Simulation summary

c-In2O3, Ru_In defect, charge +1, spin 1, on the In site with 6 O at a mean 2.18 Å, about Ci symmetry
functional: r2SCAN on HSE06 geometries
summed spin population Σρ(In): 0.05 electrons
summed spin population Σρ(O): 0.40 electrons
summed spin population Σρ(Ru): 1.55 electrons